compound, space group, system, theory, remark, result
non-crystalline InGaZnO₄ formed by cooling at 270 kelvin per picosecond, -, "Zn atom (bonded to 5 O; 3.86 Å from the defect) at an O vacancy (charge +2; the missing O was bonded to 2 In and 1 Zn; nearest metals Zn at 2.0 Å, In at 2.0 Å, In at 2.6 Å, Ga at 3.1 Å and Ga at 3.2 Å)", r2SCAN, such values missed their lab check; a learned potential made the glass, ⁶⁷Zn C_Q 30.7 MHz; electric field gradient asymmetry parameter 0.77
the aqueous cleavage of the Si-Si bond of Si(SiH3)F2-SiH3 (a cluster model of silicon) by HF, -, "6 further explicit waters, etchant at 1 mol/L, associative path", PBE0-D3(BJ)/SMD//B3LYP-D4, "this method missed its lab check; B3LYP-D4 and ωB97M-V disagree, so the saddle may be misplaced", "activation free energy at 25 °C (largest rise from the reactants or any earlier minimum) 86.2 kJ mol⁻¹; log₁₀(k_TST/s⁻¹) per bond (25 °C, [etchant] = 1 M) -2.3"
interstitial H near the interface of Si4O5N2 on Si(001), -, "0.9 Å into the Si from interface 2, bonded to 1 N at charge +1, bonded to 1 Si at charge -1", HSE06, one site in one model; a metastable level; its depth differs with its charge; this method missed its lab check; includes rebonding, "E − Ev of Si for the vertical -1 → 0 transition 0.00 eV; energy gained by relaxing the defect in charge state 0 from the geometry of charge state -1 0.66 eV; mass-weighted atomic displacement on charge capture or emission, ΔQ (0/-1) 6.4 amu^½ Å"
clean W(110) surface, -, "reaction CHO2* → H* + CO2 at a full inhibitor layer of HCOOH (bound by HCOOH → CHO2* + ½ H2; 7.4 per nm²), cell footprint 1.48 nm²", transition-state theory on r2SCAN+rVV10, this method missed its lab check on layers' densities and losses; a higher saddle may lie on the way; the loss may only thin the layer, "log10(r_net / s⁻¹) per site at 150 °C, competing reactions neglected -4.2; log10(r_net / s⁻¹) per site at 250 °C, competing reactions neglected -0.4; log10(r_net / s⁻¹) per site at 350 °C, competing reactions neglected 2.0; log10(r_net / s⁻¹) per site at 450 °C, competing reactions neglected 3.6"
"one Cs atom on unsupported monolayer 1H-MoS₂ with a 21.8° tilt boundary of pentagon-heptagon pairs, Mo-Mo bonded", -, at its adsorption site, r2SCAN+rVV10, -, Cs Bader charge 0.89 e; Hirshfeld magnetic moment of Cs 0.00 μB; M_tot 1 μB; distance of closest approach between Cs and S atoms 3.41 Å
SiH3(NMe2) adsorbed on bare C54-TiSi2(001), -, "molecular adsorption, coverage 0.64 nm⁻²", r2SCAN+rVV10, "the thin slab distorts; the surface is metastable, as it has a lower form", d_min(Si_ads-Ti_surf) 2.68 Å; d_min(N_ads-Ti_surf) 2.21 Å; d_min(H_ads-Ti_surf) 1.82 Å; maximum adsorption-induced Si–N bond length change 0.263 Å; maximum adsorption-induced Si–H bond length change 0.259 Å; maximum adsorption-induced C–N bond length change 0.032 Å
SiF₄ on an initially clean (100) surface of Si₀.₅Ge₀.₅ with tilted (buckled) dimers in a p(2×2) arrangement, -, "molecular adsorption, coverage 0.82 nm⁻²", RPBE-D3//r2SCAN+rVV10, "the same calculation in r2SCAN+rVV10 missed its lab check; one random arrangement of the alloy; at best metastable, as a reacted form is lower in r2SCAN+rVV10", adsorbate binding energy Eb (more negative = stronger binding) -0.24 eV
zincblende GaP, -, "interstitial Cl (Clᵢ) diffusion, path: the lowest for long-range travel, charge +1", HSE06, a rival form or path lies close; not checked against measurements, "lowest principal component of the activation elastic dipole tensor, transition state minus the orientation average of the ground state (positive if the crystal expands) -4.2 eV; middle eigenvalue of ΔP = P_saddle − ⟨P_ground state⟩, with ⟨ ⟩ the average over orientations (positive for lattice expansion) 4.5 eV; ΔP_max, largest principal elastic dipole of the transition state after subtracting the orientation-averaged ground-state dipole (positive for dilatation of the crystal) 4.8 eV"
oxygen substituting for boron next to an adsorbed hydrogen atom in suspended monolayer h-BN, -, -, r2SCAN+rVV10, the same atoms are lower as another defect; the conduction band edge is a weakly bound state; such values missed their lab check, donor ionization energy (+/0) 5.73 eV; transition level ε(0/-) measured down from the CBM 1.74 eV
"coherent, periodic multilayer of rock-salt-type MgO and BeO with layers parallel to (001)", -, "1 and 1 cation planes in turn, stress-free, space group P21, pseudocubic axes a ≤ b, single domain at 0 K and fixed strain", PBEsol, "not checked against measurements; the rock-salt cell is probably only metastable; r2SCAN+rVV10 misses the rise in permittivity seen in real (Be,Mg)O films", smallest principal value of the zero-frequency dielectric tensor 7.11; principal static dielectric constant ε2 (ε1 ≤ ε2 ≤ ε3) 8.23; highest principal value of the static permittivity tensor 8.51
monoclinic VBr₂, C2/m, -, RPBE//rev-vdW-DF2, not checked against measurements; open d shells are described poorly without a U, "Gibbs formation energy at 200 °C under 1 bar Br₂, from solid V, harmonic phonons -0.583 eV per atom; Gibbs formation energy at 300 °C under 1 bar Br₂, from solid V, harmonic phonons -0.529 eV per atom; Gibbs formation energy at 400 °C under 1 bar Br₂, from solid V, harmonic phonons -0.475 eV per atom"
the gas-phase dissociation RuCp(allyl)(CO) → RuCp(CO) + allyl, -, -, r2SCAN-D4//ωB97X-D3(BJ), not checked against measurements, bond dissociation energy at 0 K 3.45 eV
gas-phase ligand exchange MoH2Cp2 + Al(CH3)3 → MoH2(CH3)Cp + Al(CH3)2Cp, -, -, PBE0-D3(BJ) on a saddle from the learned potential OrbMol-v2, not checked against measurements; DFT didn't confirm this saddle, electronic energy of the transition state for step 1 of 2 on the singlet pathway relative to the separated reactants 203.0 kJ mol⁻¹
amorphous Ga₂O₃ (a-Ga₂O₃), -, "Ga atom (neighbours O at 1.83 and 1.91 Å; H at 1.56 Å; nearest metal Ga at 2.70 Å; 1.12 Å from the defect) at an O vacancy holding one H (charge 0; as H on metal; the missing O was bonded to 3 Ga; nearest metals Ga at 1.1 Å, Ga at 1.8 Å, Ga at 3.0 Å, Ga at 3.5 Å and Ga at 3.7 Å)", r2SCAN, a learned potential made the glass; this form is never the stable one in HSE06, local s spin magnetization inside the PAW sphere 0.007 electrons; p contribution to the atom's net spin in its projector augmented-wave (PAW) sphere 0.107 electrons; d contribution to the atomic spin moment inside the PAW sphere 0.020 electrons
Cu, Fm-3m, "Pt migration by the vacancy mechanism, path: the lowest for long-range travel, on Cu's site, paired with a vacancy of Cu", PBEsol, -, diffusion barrier 1.19 eV
gas-phase reaction SF2 → SF + F, -, -, PBE0-D3(BJ), -, "d_reactant(S-F), leaving ligand 1.592 Å; Σ(Wiberg-Mayer bond orders) to the leaving ligand 0.81; relaxed force constant of the bond that breaks 493 N/m; total Bader charge of the departing ligand in the reactant complex -0.66 e; electronic dissociation energy to unrelaxed fragments 371 kJ mol⁻¹"
gaseous Te(vinyl)Cl, -, name: chloro(vinyl)tellurium, CCSD(T)//ωB97X-D3(BJ), not checked against measurements, vertical ionisation energy (VIE) 8.29 eV; adiabatic ionization potential 8.26 eV; EA_vert 0.52 eV; adiabatic electron affinity Eea 1.58 eV; vertical detachment energy of the anion 2.55 eV
isolated Mn adatom on the bare AlN(10-10) surface, -, -, r2SCAN+rVV10, this method missed its lab check on metal adatoms, "E_ads (vs. isolated atom, negative = bound) -2.267 eV"
cubic Au, Fm-3m, Cu replacing Au at the peak of the γ-surface path for a 1/6[11-2] displacement on (111), r2SCAN, -, "Bader charge of Cu at the site nearest the fault plane 0.43 e; dNN(Cu), site closest to fault plane 2.782 Å; Bader charge on Cu in the bulk-like region far from the fault 0.44 e; shortest interatomic distance to Cu at a site far from the fault 2.858 Å; ΔV_rel at a site remote from the fault plane -5.0 Å3"
gas-phase reaction SiH2(NHtBu)2 + NH3 → SiH2(NH2)(NHtBu) + tBuNH2, -, -, ωB97M(2)//PBE0-D3(BJ), not checked against measurements, enthalpy change of the reaction at 298 K 2.6 kJ mol⁻¹
alpha-GaN, -, "Ti_Ga defect, total magnetic moment 0 μB for q = +1 and 1 μB for q = 0", DD-r2SCAN, -, transition level ε(+/0) measured from the VBM 3.14 eV; donor ionization energy (+/0) 0.55 eV
TiN, Fm-3m, "Ar trapped at a vacancy of N, Ar next to 6 Ti and 12 N, including the vacancy's formation, Ar taken from Ar gas, removed N referred to the pure element", PBEsol on rescaled r2SCAN geometries, not checked against measurements, dissolution energy neglecting zero-point vibrations 10.66 eV; heat of solution with the ZPE correction calculated in r2SCAN 10.71 eV
Al(CH₃CH(CH₂)CH₃)2F* on Al-terminated Al₃Ti(110), -, -, rev-vdW-DF2, "some starts fell apart, so it may be short-lived", Al–F bond distance in the adsorbate 1.88 Å
Pca2₁ Hf₀.₅Zr₀.₅O₂ with 6.25% V on cation sites and 3.12% N on anion sites, -, "zero stress, single Hf₁₅Zr₁₅V₂O₆₂N₂ SQS, single domain, axis 1 ∥ long axis, axis 3 ∥ P (fluorite reference)", PBEsol, not checked against measurements, piezoelectric charge constant d31 -6.6 pm/V; piezoelectric charge constant d32 -2.7 pm/V; piezoelectric charge constant d15 -6.8 pm/V; piezoelectric charge constant d24 8.3 pm/V